{"formula": "rhombohedral ordered In₁.₅Ga₀.₅O₃", "sg": "R3̄", "case": "germanium incorporated on the gallium sublattice (site 2 of 2), 1-in-4 replacement", "xc": "DFT (LDA)", "calculated widest gap near the Fermi level [eV]": 1.248, "calculated gap between filled and empty levels [eV]": 0.000}
{"formula": "BaFe2F8", "sg": "C2", "xc": "mBEEF", "calculated widest gap near the Fermi level [eV]": 2.779, "calculated gap between filled and empty levels [eV]": 2.779}